Computed values

Task: estimate the HSE06 hybrid DFT result for a Fe2TiSi(110) slab in Fm-3m (6.0 Å film) (remark: doubtful).
Answer: work function Φ 4.15 eV

Q: What does DFT-LDA give for a NiInSb(110) slab in F-43m (8.7 Å film) (remark: doubtful)?
A: The work function Φ is 4.46 eV.

Q: What does r2SCAN meta-GGA give for an AlAu4Pd(010) slab in Amm2 (8.0 Å film)?
A: The work function Φ is 4.82 eV.

Task: estimate the DFT (PBEsol) result for an ordered Hf0.5Ti0.5Ge2(010) slab in Amm2 (7.4 Å film).
Answer: work function Φ 4.57 eV

Q: What does r2SCAN meta-GGA give for a ZnCuAs(0001) slab in P-3m1 (7.2 Å film)?
A: The work function Φ is 5.22 eV.

Q: What does v2-sregTM give for the (11-20) surface of Mn2AsSb in P-6m2 (7.5 Å film)?
A: The work function Φ is 4.59 eV.

Q: What does HSE06 hybrid DFT give for a SnCuNb(001) slab in Pnma (11.8 Å film)?
A: The work function Φ is 4.07 eV.

Q: What does DFT-LDA give for substitutional cobalt on the palladium site (Co_Pd) in a sheet of Pd2FeO6 (1 in 8)?
A: The work function Φ is 7.34 eV.

Q: What does r2SCAN meta-GGA give for a W3Ti(010) slab in Immm (8.9 Å film)?
A: The work function Φ is 4.78 eV.

Task: estimate the r2SCAN meta-GGA result for the (11-20) surface of Sc4GaC2Bi in P-6m2 (6.7 Å film).
Answer: work function Φ 3.00 eV

Q: What does HSE03+SOC give for a RuLaGe3(100) slab in I4mm (4.4 Å film)?
A: The work function Φ is 4.25 eV.

Q: What does r2SCAN meta-GGA give for the (11-20) surface of AgAl7 in R-3m (7.2 Å film)?
A: The work function Φ is 4.06 eV.

Task: estimate the r2SCAN+D4 result for an ordered LaP0.2Sb0.8(110) slab in I4/mmm (12.7 Å film).
Answer: work function Φ 3.86 eV

Q: What does r2SCAN meta-GGA give for substitutional iodine on the sulfur site (I_S) (site 2 of 3) in a sheet of VMoS3Se (5.56% I) (remark: doubtful)?
A: The work function Φ is 5.99 eV.

Task: estimate the r2SCAN+SOC result for an InCu2Pd8(100) slab in C2/m (13.2 Å film).
Answer: work function Φ 4.76 eV

Task: estimate the HSE06 hybrid DFT result for a CuAg9(101) slab in P4/mmm (11.3 Å film) (remark: doubtful).
Answer: work function Φ 4.07 eV

Q: What does r2SCAN+rVV10+SOC give for a Ga6AuRu5(001) slab in Immm (19.1 Å film)?
A: The work function Φ is 4.87 eV.

Q: What does HSEsol give for an Ag2Sr2Ge(010) slab in C2/c (8.9 Å film)?
A: The work function Φ is 2.88 eV.

Task: estimate the optB88-vdW result for a slab cut parallel to the (100) plane of IrSr2O3 (about 7 Å thick (on the ordered crystal's own axes), with Cu for the outermost Ir) (remark: doubtful).
Answer: work function Φ 1.10 eV

Q: What does HSEsol give for a slab cut parallel to the (101) plane of Pd4Si (about 9 Å thick, with Pt for the outermost Pd)?
A: The work function Φ is 5.18 eV.

Task: estimate the r2SCAN meta-GGA result for a Sn6Cu5Au(11-20) slab in P-31m (7.2 Å film).
Answer: work function Φ 4.34 eV

Q: What does r2SCAN+rVV10 give for a FePTe(001) slab in P21/c (13.7 Å film)?
A: The work function Φ is 4.77 eV.

Q: What does r2SCAN meta-GGA give for an InAu3Sb2(100) slab in I4/mmm (4.0 Å film) (remark: doubtful)?
A: The work function Φ is 4.89 eV.

Q: What does optB88-vdW give for a CuAgBaSb2(100) slab in P4/nmm (7.1 Å film)?
A: The work function Φ is 4.06 eV.